Computed values

At the PBE+D3(BJ) level, a 2D sheet of indium(II) sulfide (InS) (two layers, turned 180°, S over S) shows an ionization potential of 6.2 eV.